Computed values

| compound | case | method | remark | energy change on moving the solute from a substitutional site in bulk Rh to the segregation site [eV] |
|---|---|---|---|---|
| Mg at the Rh/TaN coincidence phase boundary, (111) plane of Rh against the Ta-terminated (0001) plane of WC-type TaN | substitutional at the most loosely packed Rh site, 1.00 nm² per solute, 16:13 supercell matching, rotation 13.9°, in-plane strain in TaN of 1.5% and 1.5% | r2SCAN | not checked against measurements; an idealized interface, with no sites tried inside the TaN | 0.79 |
| Mg at the Σ5 (310)[001] symmetric tilt grain boundary in fcc Rh | substituting on the most compressed Rh site, one solute atom per 0.91 nm² | r2SCAN | this method missed its lab check | -0.06 |